DFT results

cassiterite (SnO2), (1 0 0) facet, 7.2 Å film | PBE+D3(BJ) | EA: 6.18 eV [experiment: SnO2 (P42/mnm): electron affinity = 4.3 eV]
IrMn3 in P6_3/mmc, (10-10) facet, 4.5 Å film | PBE (remark: doubtful) | E_surf: 2.78 J m-2